Simulation summary

## CsGeCl₃ in No. 217
HSE06 results
calculated lowest direct bandgap: 2.31 eV

## TaOsP in No. 62, (111) surface plane
r2SCAN results
E_surf: 2.16 J m-2

## AcAlO₃ in No. 221
HSE06 results
calculated lowest direct bandgap: 5.59 eV

## B₂P₂O₇F₂ in No. 1
G₀W₀@r²SCAN results
calculated minimum direct band gap (G0W0+SOC): 11.21 eV
calculated Eg,dir − Eg (G0W0+SOC): 0.09 eV

## Sc₂CF₂ in No. 12
HSE06 results
calculated lowest direct bandgap: 2.26 eV

## NbMoO4 in P212121, gap: own, wavelength: 589, thickness: 30
r²SCAN+U with independent particles and r²SCAN+U's gap, where absorption reaches 1 per μm results
photon energy at which the absorption coefficient reaches 1 μm⁻¹: 1.25 eV

## ordered In₀.₅Al₀.₅Sb in No. 122, start: r²SCAN
GW (G₀W₀@r²SCAN) results
calculated band-gap energy: 1.40 eV

## Zr₃TaN₄ in No. 221
r2SCAN results
ΔEf: -1.68 eV per atom